| compound | symmetry | case | functional | remark | surface energy [J/m2] |
|---|---|---|---|---|---|
| Y2GaTe (001) surface | Cmcm, orthorhombic | 6.2 Å thick layer | DFT (PBEsol) | - | 1.16 |
| ThFe2Si2 (100) surface | I4/mmm, tetragonal | 6.0 Å thick layer | MACE-MPA-0 (machine-learned potential) | - | 1.87 |
| Ru2Rh3Pt4 | C2/m | (100) surface, 21.8 Å film | BEEF-vdW | doubtful: it includes the strain energy of another functional's geometry | 2.60 |
| MgTiCuIn (110) surface | P4mm, tetragonal | 10.7 Å thick layer | DFT (PBEsol) | - | 1.24 |